## Ca2Cu3Ga (space group R-3m)
LDA results
volume: 16.6 Å³/atom